With r2SCAN+rVV10, we obtain for TlBa2BiS4 [Cm] an average volume per atom of 30.3 Å^3/atom.